Simulation summary

| crystal | space group | theory | E_f [eV atom⁻¹] |
|---|---|---|---|
| Mg6TlGaN | F-43m | optPBE-vdW | -0.27 |